First-principles data

Crystal; Case; Method; Shortest adsorbate–surface N–Ag distance [Å]
atomic N adsorbed on clean Ag(111); coverage of 0.87 × 10¹⁴ cm⁻²; RPBE; 2.10